First-principles data

| Compound | Case | Theory | Remark | Gibbs free energy of the product complex relative to the separated reactants at 25 °C [kJ/mol] |
|---|---|---|---|---|
| aqueous cleavage of the Al-O bond of Al(OH)2(H2O)-OSi(OH)3 (a cluster model of a silicate of Al) by two HF | microsolvated by 3 additional H2O, c(preassociated etchant) = 1 mol/L, entering ligand first adds to the metal center | ωB97M-V/C-PCM//B3LYP-D4 | this method missed its lab check; includes the metal's uptake of water; the metal may hold too few waters; forms with a further bridge, which can be much lower, were left out | -90.1 |
| aqueous cleavage of the B-O bond of B(OH)2-OPO(OH)2 (a cluster model of borophosphosilicate glass) by H3PO4 | extra explicit waters: 3, etchant: 1 M, mechanism: associative | PBE0-D3(BJ)/SMD//B3LYP-D4 | this method missed its lab check | -10.2 |
| breaking of the Si-O bond in a cluster model of SiO₂, SiF₃-OSi(OH)₃, on reaction with HF₂⁻ in the aqueous phase | no added explicit water, 1 mol L⁻¹ etchant, associative reaction path | PBE0-D3(BJ)/SMD//B3LYP-D4 | this method missed its lab check; with so few waters the separated reactants lie too high, so the etchant seems too reactive | -42.9 |
| the aqueous cleavage of the Ge-Si bond of Ge(SiH3)(OH)2-SiH3 (a cluster model of SiGe) by OH⁻ | 1 further explicit water, etchant at 1 mol/L, associative path | ωB97M-V/C-PCM//B3LYP-D4 | this method missed its lab check; with so few waters the separated reactants lie too high, so the etchant seems too reactive | -37.6 |
| aqueous reaction Si(NH₂)₃-NH₂ + F⁻ (Si–N cleavage, SiN_x cluster model) | extra explicit waters: 6, etchant: 1 M, mechanism: associative | r²SCAN-D4/SMD//B3LYP-D4 | this method missed its lab check | -46.2 |
| hydrolytic cleavage of the silicon–oxygen bond of the SiO₂ model compound SiF₃-OSiH₃ facilitated by aqueous H₃PO₄ | extra explicit waters: 3, etchant: 1 M, mechanism: associative | DLPNO-CCSD(T)/CBS//B3LYP-D4 plus ωB97M-V/SMD solvation | this method missed its lab check | 34.1 |
| the aqueous cleavage of the Si-Si bond of Si(OH)3-Si(SiH3)(GeH3)2 (a cluster model of SiGe) by HF2⁻ | 3 further explicit waters, etchant at 1 mol/L, associative path | ωB97M-V/C-PCM//B3LYP-D4 | this method missed its lab check | -97.6 |
| the aqueous cleavage of the Si-O bond of Si(OH)3-OAl(OH)2(H2O) (a cluster model of a silicate of Al) by HF with H3O⁺ | 3 further explicit waters, etchant at 1 mol/L, its parts already together, associative path | PBE0-D3(BJ)/SMD//B3LYP-D4 | this method missed its lab check; includes the metal's uptake of water; the metal may hold too few waters; forms with a further bridge, which can be much lower, were left out | -40.4 |
| breaking of the Si-Ge bond in a cluster model of SiGe, Si(GeH₃)(OH)₂-GeH₃, on reaction with OH⁻ in the aqueous phase | extra explicit waters: 6, etchant: 1 M, mechanism: associative | PBE0-D3(BJ)/SMD//B3LYP-D4 | this method missed its lab check | -99.6 |
| aqueous SiH(SiH₃)(OH)-SiH₃ + H2O reaction assisted by NH₃ (Si–Si cleavage in a cluster model of silicon) | extra explicit waters: 3, etchant: 1 M, mechanism: associative | LC-ωPBE-D3(BJ)/SMD//B3LYP-D4 | this method missed its lab check | -62.4 |